First-principles data

| crystal | space group | case | method | remark | oxygen-17 hyperfine interaction tensor eigenvalue closest to zero [MHz] | ¹⁷O HFC principal value Aii (second largest in magnitude) [MHz] | ¹⁷O HFC principal value Aii (greatest in magnitude) [MHz] | core-polarisation term of the isotropic ¹⁷O HFCC [MHz] |
|---|---|---|---|---|---|---|---|---|
| monoclinic HfO2 | P21/c | S on O's site next to interstitial H, charge 0, spin 1/2, on the O site with 3 Hf at a mean 2.08 Å, about C1 symmetry, nucleus: O with 4 Hf at 2.14 to 2.28 Å, 4.58 Å from the atom with the most spin | HSE06 hybrid DFT | this charge is never the stable one | -10.5 | -10.6 | -17.2 | 1.52 |
| corundum (Al2O3) | - | Os incorporated on the Al sublattice, charge +1, spin 1, about C1 symmetry, nucleus: O with 3 Al at 1.85 to 2.00 Å and 1 Os at 1.99 Å, 1.99 Å from the atom with the most spin | HSE06 hybrid DFT | not fully relaxed | 1.78 | 3.31 | -11.8 | 2.81 |